Calculated properties

- the reaction AlI3* → AlI2* + I* on Al/Rh-terminated RhAl(110) precovered with 5.9 Cl per nm², 1.01 nm² cell: rev-vdW-DF2 (remark: the saddle has no imaginary mode on a rigid slab) d_TS(Al-I), breaking bond 3.55 Å, net atomic Bader charges summed over the adsorbate in the transition state 0.59 e, E_ZPE(TS) − E_ZPE(IS) -0.01 eV
- AlH(CH3)I* dissociating to AlH(CH3)* + I* on Al/Cu-terminated θ-CuAl2(101): rev-vdW-DF2 (remark: the saddle has no imaginary mode on a rigid slab) d_TS(Al-I), breaking bond 3.57 Å, net atomic Bader charges summed over the adsorbate in the transition state -0.22 e, E_ZPE(TS) − E_ZPE(IS) -0.02 eV